DFT results

Ag3Br4Li (No. 12)
functional: DFT-PBE
lowest optical phonon at the zone centre (negative if imaginary): 29.56 cm⁻¹

BaO4SrTi (No. 107)
functional: rigid-ion Morse (force field)
lowest optical phonon at the zone centre (negative if imaginary): 101.1 cm⁻¹